Simulation summary

crystal  system  theory  remark  result
V_O defect in the interface region of a-ZrO2 on a-Al2O3  a-Al2O3 side, 0.9 Å from interface 1, local coordination 2 Al + 1 Zr  HSE06  one site in one model; a metastable level; includes a wider rearrangement of the stack; not converged with the cell's size; this method missed its lab check; includes rebonding  Franck–Condon (vertical) transition level from charge +1 to 0, above Ev of a-ZrO2 4.91 eV; E_rel (q: +1 → 0, after the vertical transition) 1.25 eV; Franck–Condon (vertical) transition level from charge 0 to +1, above Ev of a-ZrO2 2.22 eV; E_rel (q: 0 → +1, after the vertical transition) 1.44 eV; mass-weighted displacement ΔQ between charge states +1 and 0 4.5 amu^½ Å
an O vacancy near the interface of amorphous ZrO2 on amorphous SiO2  2.7 Å into the amorphous ZrO2 from interface 1, at a site bonded to 3 Zr  HSE06  one site in one model; the glass itself may hold the carrier; includes a wider rearrangement of the stack; not converged with the cell's size; a lower structure may be missing; this method missed its lab check; includes rebonding  Franck–Condon (vertical) transition level from charge +2 to +1, above Ev of a-ZrO2 5.12 eV; E_rel (q: +2 → +1, after the vertical transition) 0.70 eV; Franck–Condon (vertical) transition level from charge +1 to +2, above Ev of a-ZrO2 3.12 eV; E_rel (q: +1 → +2, after the vertical transition) 1.30 eV; mass-weighted displacement ΔQ between charge states +2 and +1 8.5 amu^½ Å